Q: What does r2SCAN give for BaCa2O3 (No. 51)?
A: The V/N is 16.4 Å³ per atom.

Task: estimate the r2SCAN result for AuAl (No. 62) (no spin).
Answer: G 28.1 GPa and modulus of elasticity 77.9 GPa